Simulation summary

## Pb2ZnWO6 in I4/m
DFT-HSE06 results
calculated band gap: 3.47 eV

## Al$_8$CaY$_3$ in R3m, -2% biaxial strain in the (0001) plane
MACE-MPA-0 (machine-learned potential) results
energy relative to the unstrained cell: 8.129 meV/atom
mean in-plane stress, positive in tension: -3.326 GPa